Crystal & Case & Functional & Remark & ΔVL on adsorption with respect to the adsorbate-free substrate [eV] \\
\hline
dehydrated a-SiO$_{2}$ (strained, exposed Si sites, 1.4 free OH nm⁻²) & reacted CO (inserted into a surface Si-O bond), adsorbed at an areal density of 0.69/nm² & r2SCAN on r2SCAN+rVV10 geometries & one small patch, and a learned potential made the glass; the surface is metastable, as it has a lower form; other products may be lower & 0.16 \\